Formula  Symmetry  System  Method  Result
CsKO  #12  -  PBEsol  elastic Debye temperature 106.6 K
V6WSi  Pm-3  neutral V vacancy, 32-atom cell  TM  density of states within about 0.4 eV of the Fermi level 1.018 states/eV per atom
CsCaP  #129  Sc atom occupying a Ca lattice site, site fraction 1/8  PBEsol  computed widest gap near the Fermi level 1.432 eV; computed gap between filled and empty levels 0.000 eV
BaMnP2O7  #2  neutral P vacancy defect (site 1 of 2), 44 atoms per supercell  HSE06  mean outward shift of the defect site's first shell of neighbours 0.453 Å; largest shift of a host atom 1.365 Å